{"compound": "Si", "space_group": "Fd-3m", "system": "interstitial O at the 90° Shockley partial, Burgers vector 1/6⟨112⟩, line along ⟨110⟩, glide plane (111), core structure: glide set, with the double-period reconstruction, one defect per 15.4 Å of line", "method": "dielectric-dependent r²SCAN hybrid on r²SCAN geometries", "remark": "the same calculation in r2SCAN missed its lab check; may be wrong, to judge by measurements", "dislocation binding energy of the defect with charge 0, positive if attractive [eV]": 1.09}